Simulation summary

With HSE06 hybrid DFT, we obtain for S_O in a-O66.67Ti33.33 (remark: this method missed its lab check; a learned potential made the glass) a standard deviation of the vertical +1 → +2 trap level above the valence band edge, taken over sites of 1.10 eV, a standard deviation of the vertical +1 → 0 trap level above the valence band edge, taken over sites of 0.32 eV, a standard deviation of the vertical 0 → +1 trap level above the valence band edge, taken over sites of 0.37 eV and a standard deviation of the vertical -1 → 0 trap level above the valence band edge, taken over sites of 0.08 eV. Calculations on Fe82Zr5Si8P5 metallic glass (at.%) with r2SCAN meta-GGA (remark: a learned potential made the glass) yield a c_v (harmonic, 500 K) of 0.443 J/g·K and a c_v (harmonic, 600 K) of 0.448 J/g·K.